Simulation summary

Formula & Space group & Theory & Result \\
\hline
Ti-Pt compound TiPt$_{2}$ & Cmcm, no. 63 & DFT (PBEsol) & mass density 16.03 g/cm^3; mean NN distance 2.644 Å; a-axis length 8.375 Å; cell parameter along the b axis 4.764 Å; unit-cell parameter c 4.548 Å; average Pt-site bond length (12 nearest neighbors) 2.778 Å \\
Ni-In-Sn compound Ni$_{2}$InSn & P-6m2, no. 187 & r2SCAN meta-GGA & mass density 8.501 g/cm^3; mean NN distance 2.550 Å; average distance d$_{avg}$ from Sn to the 6 nearest atoms 2.602 Å; average distance d$_{avg}$ from In to the 6 nearest atoms 2.620 Å \\